| crystal | symmetry | method | hole conductivity effective mass (directional harmonic mean) [m_0] |
|---|---|---|---|
| Hf3PtS7Te | R3m | r2SCAN+rVV10 | 0.997 |
| Ag2HgS4Si | I-42m | mTASK | 0.981 |